First-principles data

| compound | method | first trap level above E_v [eV] | conduction band edge minus last level energy [eV] |
|---|---|---|---|
| Te in a 4 µm thick Si layer doped at 1 × 10¹⁶ cm⁻³ | PBE plus HSE06's difference at one k-point, with HSE06 band edges | 0.643 | 0.210 |